| crystal | space group | case | functional | result |
|---|---|---|---|---|
| GePt₅ | C2/m, #12 | (011) face | DFT-r2SCAN | vacuum work function 5.3 eV |
| CdMoO2(PO4) | P21/c | - | BSE on r²SCAN | O K-edge XLD 1.31 Mb; Bethe-Salpeter exciton binding energy E_b of the first O 1s absorption peak 1.5 eV |
| BaCd | Pm-3m | (221) surface | r²SCAN+rVV10 | vacuum work function 2.5 eV |
| ZrSi2 | Cmcm | (130) surface | DFT-r2SCAN | E_surf 1.6 J/m^2 |
| AgInMgS₃ | Cm, #8 | temperature: 300, grain: 20, mass of: S, mass: 79.0 | Boltzmann equation in r²SCAN+rVV10, with S's mass set to 79 | Tr(κ_ph)/3 at room temperature from the phonon Boltzmann equation at the r2SCAN level, with one atomic species assigned a different mass 1.50 W/mK; largest eigenvalue of κ_lat (r2SCAN, phonon BTE, T = 300 K, one element's mass altered) 1.96 W/mK; lattice thermal conductivity along the least conductive direction at room temperature (BTE, r2SCAN, one element's atomic mass modified) 1.14 W/mK; κ_lat anisotropy ratio (max/min) at room temperature from the r2SCAN phonon BTE with mass substitution on a single element 1.73; isotopically pure average lattice thermal conductivity at room temperature (r2SCAN, BTE, one element's mass changed) 1.51 W/mK; average frequency-normalised phonon broadening at room temperature from Boltzmann transport in r2SCAN with a modified mass for one element 3.99 % |
| anti-ThCr2Si2-type BiLa₂O₂ | - | - | DFT-r2SCAN | formation enthalpy -2.9 eV atom⁻¹ |
| GeN₃Sc₄ | P6₃/mmc, #194 | (202̄1) face | DFT-r2SCAN | E_surf 1.8 J/m^2 |
| NdScGe | I4/mmm | (001) surface | DFT-r2SCAN | vacuum work function 2.4 eV |